Calculated properties

When N substituting for O neighboring Si on the Hf site (N_O–Si_Hf) in tetragonal hafnium silicate (HfSiO4) (I4_1/amd) (charge 0, Cs symmetry, local vibrational mode: the 3rd highest of 3, mostly of atoms other than the defect's Si and N, in a phonon gap) is calculated with PBEsol at r2SCAN's lattice (remark: its lab check passed, but had no case like this; may depend on the cell's size and k-points; may lie within the host's longitudinal optical band), the harmonic wavenumber is 674 cm-1.
We ran HSE06 on Hg substituting for Al (Hg_Al) in corundum (alumina) (charge +1, spin 1, about C3 symmetry, nucleus: O with 3 Al at 1.84 to 1.97 Å and 1 Hg at 2.06 Å, 2.06 Å from the atom with the most spin, mean of 3 alike) and found that its principal ¹⁷O hyperfine value (smallest in size) is 1.06 MHz, its principal ¹⁷O hyperfine value (middle in size) is 1.18 MHz, its principal ¹⁷O hyperfine value (largest in size) is -57.6 MHz and its core-polarization part of the isotropic ¹⁷O hyperfine coupling is 16.1 MHz.
When an ordered monolayer of the alcohol C4H10O (R-OH → RO* + H*, R = butyl, H* on a surface anion) on clean MgO(100) surface (3.79 molecules/nm², 1 per cell) is calculated with r2SCAN+rVV10 on rev-vdW-DF2 geometries (remark: not checked against measurements; protons moved, so the layer isn't quite the equation's product), the reaction energy per molecule (from the uncoated surface and the gas, negative if favourable) is -1.06 eV.
We ran r²SCAN on an O atom (bonded to 1 In and 2 Ga; 3.66 Å from the defect) at an O vacancy holding two H (charge +2; as one H on metal and a hydroxyl; the missing O was bonded to 1 In and 2 Ga; nearest metals Ga at 1.8 Å, Ga at 1.9 Å, In at 2.3 Å, Ga at 3.1 Å and Ga at 3.3 Å) in indium gallium oxide (amorphous, 1 In per 5 Ga) (remark: not checked against measurements; a learned potential made the glass; without the cell's charged background, about 0.2 eV higher per unit of positive charge; with the core hole its sign may differ) and found that its initial-state O 1s binding-energy shift (relative to its element's mean in the defect-free film) is 0.35 eV and its initial-state O 1s binding-energy shift (relative to the same atom without the defect) is -0.02 eV.
When 2H-MoSe2 (P63/mmc) with Si on 2.08% of the Se sites (6.7×10²⁰ cm⁻³) (bulk layered crystal, periodic array of neutral dopants, at the undoped r2SCAN+rVV10 lattice, no spin-orbit coupling) is calculated with TASK on r2SCAN+rVV10 geometries (remark: not checked against measurements), the shift of the valence band edge on doping (aligned at the host's cores) is -0.052 eV, the spectral weight kept by the valence band edge is 90 %, the share of the valence band edge on Si is 0.9 %, the shift of the conduction band edge on doping (aligned at the host's cores) is 0.012 eV, the spectral weight kept by the conduction band edge is 94 % and the share of the conduction band edge on Si is 0.2 %.
When a polar o-phase (Pca21) Hf0.5Zr0.5O2 (001) film with 6 layers of metal ions and vacuum on both sides (P ∥ c, alt. Hf/Zr planes, F⁻ ads. on (+) face, H⁺ ads. on (−) face, 1 each per 26 Å²) is calculated with r2SCAN+rVV10 (remark: not checked against measurements; rough, as the bare film leaves this phase), the energy change from the bare film (per pair of charges put on the faces, taking up HF, negative if favorable) is -1.298 eV.
When a Ta interstitial defect (Ta_i) in 4H-silicon carbide (4H host, defect charge +3) is calculated with PBEsol (remark: from a small supercell, whose images affect the defect strongly), the distance from Ta to C (the nearest C) is 1.93 Å, the stretching force constant between Ta and C (the nearest C) is 21.2 eV/Å², the distance from Ta to C (the 2nd to 3rd nearest C) is 2.18 Å, the stretching force constant between Ta and C (the 2nd to 3rd nearest C) is 10.8 eV/Å², the distance from Ta to Si (the nearest Si) is 2.29 Å and the stretching force constant between Ta and Si (the nearest Si) is 16.2 eV/Å².
When the reaction O-H* + O-AlBr2* → (O)2AlBr* + HBr (later ligand exchange; following O-H* + AlBr3 → O-AlBr2* + HBr; the grafted Al is bonded to one O and one OH of the surface) on amorphous SiO2 with 4.1 OH per nm² (1.45 nm² cell) is calculated with ωB97M-V//r2SCAN+rVV10 with a CCSD(T) cluster correction (remark: r2SCAN+rVV10 missed its lab check on barriers; one patch of a glass that a learned potential made; other bonds change too), the reverse barrier (from the adsorbed products) is 0.28 eV and the overall barrier (largest rise from any state to a later one, desorption included) is 1.76 eV.
We ran LAK ΔSCF on r2SCAN geometries on a Zn atom (neighbours O at 1.87, 1.90, 2.02 and 2.23 Å; nearest metal Zn at 2.86 Å; 2.55 Å from the defect) at an O vacancy (charge +2; the missing O was bonded to 1 In and 3 Zn; nearest metals Zn at 1.8 Å, In at 2.5 Å, Zn at 2.5 Å, Zn at 2.6 Å and In at 3.3 Å) in indium zinc oxide (amorphous, 1 In per 2 Zn) (remark: not checked against measurements; a learned potential made the glass; includes a lasting rearrangement of the glass; without the cell's charged background, about 0.2 eV higher per unit of positive charge) and found that its core-level Zn 2p binding-energy shift (relative to its element's mean in the defect-free film) is 0.38 eV.
We ran optB88-vdW//rev-vdW-DF2 on Ru(cyclo[CH2CHCHCHCHCH])(CO)3 adsorbed on Al/Ru-terminated RuAl(110) (remark: the same calculation in rev-vdW-DF2 missed its lab check; a ligand is bound by another atom than usual) and found that its formation energy (against Ru(s), CH4(g), H2O(g) and H2(g)) is 8.53 eV.
We ran r²SCAN on Be at the Σ9 (114)[1-10] symmetric tilt grain boundary in bcc Mo (most stable site, one solute atom per 0.84 nm²) and found that its shortest Be-Mo distance from the solute is 2.50 Å, its Bader charge of the Be solute is 0.72 e and its Voronoi volume of the Be solute is 13.6 Å³.
When an O atom (bonded to 2 Al at 1.84 to 1.88 Å and 2 W at 2.14 to 2.23 Å; 2.8 Å from the defect's centre; 1.7 Å into the amorphous Al2O3 from the electrode's outer plane) at H on O's site (1.5 Å into the amorphous Al2O3 from the electrode's outer plane) in a stack of W(110)/amorphous Al2O3/W(110) with an excess of 6.2 O atoms nm⁻² is calculated with r2SCAN ΔSCF (remark: atoms' shifts narrowly missed their lab check; one small model of the interface; the stack has a lower, rebuilt form; includes a wider rearrangement of the stack; atoms move off their sites; the oxide's binding energies are probably too high), the core-level O 1s binding energy (from the Fermi level, calibrated to one measured line) is 531.47 eV.